Calculated properties

Q: What does ωB97M-V//ωB97X-D3(BJ) give for gaseous InMe3(NMe3) (name: trimethyl(trimethylamine)indium) (remark: the ion is at best metastable)?
A: The root-mean-square (RMS) radius of the attached electron's orbital in the fragmented anion is 2.3 Å.

Q: What does ωB97M-V//ωB97X-D3(BJ) give for gaseous GaMe3(NH3) (name: amminetrimethylgallium) (remark: the ion is at best metastable)?
A: The root-mean-square (RMS) radius of the attached electron's orbital in the fragmented anion is 2.4 Å.

Q: What does ωB97M-V//ωB97X-D3(BJ) give for gaseous AlMe2(OH2) (name: aquadimethylaluminium)?
A: The root-mean-square (RMS) radius of the attached electron's orbital in the fragmented anion is 2.2 Å.